Simulation summary

Within r2SCAN+rVV10//rev-vdW-DF2, Ru(PF3)5 adsorbed on Ru(0001) precovered with 5.7 CO per nm² (1.59 nm² cell) (remark: the same calculation in rev-vdW-DF2 missed its lab check on clean surfaces) is found to have a ΔE_ads (negative for stable adsorption) of -0.91 eV and an adsorption energy penalty vs. the clean surface (positive = weaker binding) of -0.12 eV.
Within r2SCAN+rVV10, WCl5 on θ-TaN(0001) with a full NH layer in place of the next N layer (associative (non-dissociative) adsorption at 1.12 nm⁻²) (remark: not checked against measurements; the program warned about an electronic state; an idealized termination) is found to have a binding energy to the surface (negative if bound) of -1.49 eV.
SiH3N(CH3)2 on Si-terminated NbSi2(10-12) with 16.3 F atoms per nm² preadsorbed (1.53 nm² surface supercell) was studied in optB88-vdW//rev-vdW-DF2 (remark: the same calculation in rev-vdW-DF2 missed its lab check on clean surfaces; the surface itself rearranges; it may split as it lands; the layer has a lower arrangement that the search missed; may include a further rebuilding of the surface), where its ΔE_ads (negative for stable adsorption) equals -0.69 eV.
SiF2I2 adsorbed on Ni/Si-terminated NiSi(010) (axes b < a < c) was studied in optB88-vdW//rev-vdW-DF2 (remark: the same calculation in rev-vdW-DF2 missed its lab check), where its ΔE_ads (negative for stable adsorption) equals -0.67 eV and its energy of formation from HF(g), SiH4(g), HI(g) and H2(g) equals -4.56 eV.
Within RPBE-D3//r2SCAN+rVV10, OH adsorbed on the clean anatase TiO2(001) surface (associative (non-dissociative) adsorption at 0.78 nm⁻²) (remark: not checked against measurements; the real surface's reconstruction is left out; the surface is metastable, as it has a lower form; a bond of the surface opens) is found to have a binding energy to the surface (negative if bound) of -2.08 eV.
Ti(NMe2)4 adsorbed on bare GaN(10-10) (associative (non-dissociative) adsorption at 1.01 nm⁻²) was studied in HSE06-D3//r2SCAN+rVV10 (remark: not checked against measurements; partly dissociated, with a bond stretched by over 18%), where its binding energy to the surface (negative if bound) equals -4.29 eV.
Within RPBE//rev-vdW-DF2, MoH2(EtCp)2 adsorbed on Mo(110) precovered with 9.1 CO per nm² (1.75 nm² surface supercell) (remark: the same calculation in rev-vdW-DF2 missed its lab check on clean surfaces; an adsorbate's ring lies on the surface, and has nearly left its metal; an adsorbed state may be short-lived) is found to have a ΔE_ads (negative for stable adsorption) of 1.32 eV.
Within rev-vdW-DF2//r2SCAN+rVV10, GaMe3 adsorbed on bare β-Si3N4(10-10) (associative (non-dissociative) adsorption at 0.76 nm⁻²) (remark: not checked against measurements; partly dissociated, with a bond stretched by over 18%; at best metastable, as a reacted form is lower in r2SCAN+rVV10) is found to have a binding energy to the surface (negative if bound) of -1.41 eV.
Within RPBE//rev-vdW-DF2, Cu(P(CH3)3)(acac) adsorbed on Al-terminated θ-CuAl2(001) precovered with 10.9 Al per nm² (1.83 nm² cell, acac: acetylacetonate) (remark: the same calculation in rev-vdW-DF2 missed its lab check on clean surfaces; the surface itself rearranges; an adsorbed state may be short-lived; it may split as it lands) is found to have a ΔE_ads (negative for stable adsorption) of -1.08 eV.
Within HSE06-D3//r2SCAN+rVV10, dicobalt hexacarbonyl tert-butylacetylene adsorbed on hydroxylated bixbyite In2O3(111), with 3.4 bridging OH per nm² (associative (non-dissociative) adsorption at 0.56 nm⁻²) (remark: not checked against measurements; a bond of the surface opens) is found to have a binding energy to the surface (negative if bound) of -1.37 eV.
pyridine adsorbed on bare α-Al2O3(1-102) (coverage 0.82 per nm², intact) was studied in ωB97M-V//r2SCAN+rVV10, where its binding energy to the surface (negative if bound) equals -1.84 eV.
SiHCl3 adsorbed on Co/Si-terminated CoSi(100) precovered with 3.4 CH2CHCH2 per nm² (1.17 nm² cell) was studied in RPBE//rev-vdW-DF2 (remark: the same calculation in rev-vdW-DF2 missed its lab check on clean surfaces; the layer rearranges into a higher form than its reference, and a lower one may exist), where its ΔE_ads (negative for stable adsorption) equals 1.09 eV.
SiH2I2/Si0.5Ge0.5(100) with OH bonded to the dimer Si and H bonded to the dimer Ge, alternating from side to side along the row (associative (non-dissociative) adsorption at 0.82 nm⁻²) was studied in r2SCAN+rVV10 (remark: not checked against measurements; one random arrangement of the alloy; at best metastable, as a reacted form is lower in r2SCAN+rVV10), where its binding energy to the surface (negative if bound) equals -0.55 eV.
Within ωB97M-V//r2SCAN+rVV10, trisilylamine adsorbed on bare wurtzite ZnO(10-10) (coverage 0.75 per nm², intact) (remark: not checked against measurements; at best metastable, as a reacted form is lower in r2SCAN+rVV10) is found to have a binding energy to the surface (negative if bound) of -1.23 eV.
pyridine adsorbed on bare tetragonal SrTiO3(001), TiO2-ended (coverage 0.83 per nm², intact) was studied in r2SCAN+rVV10 (remark: the real surface's reconstruction is left out), where its binding energy to the surface (negative if bound) equals -1.40 eV.
Within optB88-vdW//rev-vdW-DF2, cyclo[CH(SiCl3)CHCHCHCH] adsorbed on Si/Ti-terminated Ti5Si3(0001) (remark: the same calculation in rev-vdW-DF2 missed its lab check; the program warned about an electronic state) is found to have a ΔE_ads (negative for stable adsorption) of -2.18 eV and an energy of formation from HCl(g), SiH4(g), CH4(g) and H2(g) of 1.14 eV.
Within optB88-vdW//rev-vdW-DF2, Al(CH3CH(CH2)CH3)Cl2 adsorbed on Al-terminated D0₂₃-ZrAl3(110) (remark: the same calculation in rev-vdW-DF2 missed its lab check) is found to have a ΔE_ads (negative for stable adsorption) of -2.12 eV and a formation energy taking Al(s), CH4(g), HCl(g) and H2(g) as the reference states of -1.98 eV.
adsorbed I atom on the Si-terminated (112) surface of tetragonal WSi2 carrying 4.8 preadsorbed CH3 per nm² (1.24 nm² surface supercell) was studied in optB88-vdW//rev-vdW-DF2 (remark: the same calculation in rev-vdW-DF2 missed its lab check on clean surfaces; the surface itself rearranges), where its ΔE_ads (negative for stable adsorption) equals -1.75 eV and its adsorption energy penalty vs. the clean surface (positive = weaker binding) equals 1.01 eV.
Within RPBE//rev-vdW-DF2, AlH(CH3)2 adsorbed on the CH2CHCH2-precovered (3.3 nm⁻²), Al/Co-terminated CoAl(110) surface (0.91 nm² surface supercell) (remark: the same calculation in rev-vdW-DF2 missed its lab check on clean surfaces) is found to have a ΔE_ads (negative for stable adsorption) of -1.16 eV.
CF2 on hydroxylated m-ZrO2(-111) (2.3 terminal OH, 2.3 bridging OH, 2.3 H2O per nm²) (associative (non-dissociative) adsorption at 0.75 nm⁻²) was studied in ωB97M-V//r2SCAN+rVV10 (remark: not checked against measurements; at best metastable, as a reacted form is lower in r2SCAN+rVV10; a bond of the surface opens), where its binding energy to the surface (negative if bound) equals -1.56 eV.
SiH2Cl2 on Si-terminated Mo3Si(110) with 17.0 O atoms per nm² preadsorbed (1.35 nm² surface supercell) was studied in r2SCAN+rVV10//rev-vdW-DF2 (remark: the same calculation in rev-vdW-DF2 missed its lab check on clean surfaces; the surface itself rearranges; the layer rearranges into a lower form than its reference; it may split as it lands; the search may have missed a lower arrangement of the layer; may include a further rebuilding of the surface), where its ΔE_ads (negative for stable adsorption) equals -0.46 eV.
HBr adsorbed on bare TiC(100) (coverage 0.82 per nm², intact) was studied in vdW-DF2 (remark: the same calculation in r2SCAN+rVV10 missed its lab check; at best metastable, as a reacted form is lower in r2SCAN+rVV10), where its binding energy to the surface (negative if bound) equals -0.23 eV.
Within RPBE-D3//r2SCAN+rVV10, CO adsorbed at the bare (110) facet of InAs (associative (non-dissociative) adsorption at 0.64 nm⁻²) (remark: the same calculation in r2SCAN+rVV10 missed its lab check) is found to have a binding energy to the surface (negative if bound) of -0.22 eV.
SiBr3N(CH3)2* on Si-terminated ZrSi2(021) (c < a < b) was studied in RPBE//rev-vdW-DF2 (remark: the same calculation in rev-vdW-DF2 missed its lab check), where its ΔE_ads (negative for stable adsorption) equals 0.38 eV and its ΔE_form against gas-phase CH4, NH3, SiH4, HBr and H2 equals 0.31 eV.
SiH3CH3 adsorbed on Si-terminated MnP-type RhSi(011) (axes b < a < c) precovered with 4.4 PF3 per nm² (1.58 nm² surface supercell) was studied in RPBE//rev-vdW-DF2 (remark: the same calculation in rev-vdW-DF2 missed its lab check on clean surfaces), where its ΔE_ads (negative for stable adsorption) equals 0.16 eV.
TaCl5 on Al-terminated Al3Ta(110) with 4.3 I atoms per nm² preadsorbed (1.4 nm² surface supercell) was studied in RPBE//rev-vdW-DF2 (remark: the same calculation in rev-vdW-DF2 missed its lab check on clean surfaces), where its ΔE_ads (negative for stable adsorption) equals 0.78 eV.
TiCl4* on Al-terminated Al3Ti(110) precovered by CH3* at 7.1 nm⁻² (1.4 nm² surface supercell) was studied in r2SCAN+rVV10//rev-vdW-DF2 (remark: the same calculation in rev-vdW-DF2 missed its lab check on clean surfaces; the layer has a lower arrangement that the search missed; the layer is metastable), where its ΔE_ads (negative for stable adsorption) equals -0.36 eV.
ScI3 on Al/Sc-terminated Al3Sc(111) with 5.2 preadsorbed I atoms/nm² (1.16 nm² surface supercell) was studied in rev-vdW-DF2 (remark: this method missed its lab check on clean surfaces; an adsorbed state may be short-lived), where its ΔE_ads (negative for stable adsorption) equals -0.84 eV and its adsorption energy penalty vs. the clean surface (positive = weaker binding) equals 2.76 eV.
Within r2SCAN+rVV10//rev-vdW-DF2, Al(CH3)2Cl adsorbed on Al/Ni-terminated NiAl(110) precovered with 3.2 CH2CHCH2 per nm² (0.94 nm² cell) (remark: the same calculation in rev-vdW-DF2 missed its lab check on clean surfaces) is found to have a ΔE_ads (negative for stable adsorption) of -1.40 eV and an adsorption energy penalty vs. the clean surface (positive = weaker binding) of -0.12 eV.
O3 on CH2CHCH2-precovered Ir(211) (1.8 CH2CHCH2/nm²) (1.09 nm² surface supercell) was studied in r2SCAN+rVV10//rev-vdW-DF2 (remark: the same calculation in rev-vdW-DF2 missed its lab check on clean surfaces; a stray imaginary mode, so a lower structure may lie near; an adsorbed state may be short-lived; it may split as it lands), where its ΔE_ads (negative for stable adsorption) equals -3.94 eV.
IrCl3 adsorbed on Si-terminated IrSi(011) (axes b < a < c) precovered with 7.6 Si per nm² (1.57 nm² surface supercell) was studied in rev-vdW-DF2 (remark: this method missed its lab check on clean surfaces; an adsorbed state may be short-lived; it may split as it lands), where its ΔE_ads (negative for stable adsorption) equals -6.38 eV.
BF3 adsorbed at the bare (110) facet of GaAs (associative (non-dissociative) adsorption at 0.74 nm⁻²) was studied in RPBE-D3//r2SCAN+rVV10 (remark: the same calculation in r2SCAN+rVV10 missed its lab check), where its binding energy to the surface (negative if bound) equals -0.31 eV.